First-principles data

MgCdZn₂Te₄ (I-4), neutral vacant magnesium site (VMg), 40-atom cell, from the pure elements by r2SCAN (remark: doubtful) -> formation energy 3.81 eV
PtSSe (P3m1), neutral selenium self-interstitial (Seᵢ), 36-atom cell, from the pure elements by r2SCAN+D3(BJ) -> formation energy 1.51 eV
W₄MoS₇Se₃ (Cm), neutral vacant tungsten site (VW) (site 2 of 4), 30-atom cell, from the pure elements by HSE06 (remark: doubtful: it includes the strain energy of another functional's geometry) -> formation energy 6.29 eV
ordered ScAs₀.₂₅Sb₀.₇₅ (Cmmm), neutral antimony-on-arsenic antisite defect (SbAs), 32-atom cell, from the pure elements by r2SCAN -> formation energy 0.82 eV
LiBa₃Ru₂O₉ (P-3m1), neutral lithium self-interstitial (Liᵢ), 30-atom cell, from the pure elements by PBEsol -> formation energy -1.11 eV
ordered ZnS₀.₂₅Se₀.₇₅ (P-43m), neutral zinc self-interstitial (Znᵢ), 32-atom cell, from the pure elements by r2SCAN+D4 -> formation energy 3.49 eV
MgHg₃Zn₂S₆ (Cm), neutral vacant sulfur site (VS) (next to 3 Hg and 1 Zn), 36-atom cell, from the pure elements by HSE06 -> formation energy 1.78 eV
ScPdNi₂ (P4/mmm), neutral vacant palladium site (VPd), 32-atom cell, from the pure elements by MACE-MPA-0 (machine-learned potential) -> formation energy 1.96 eV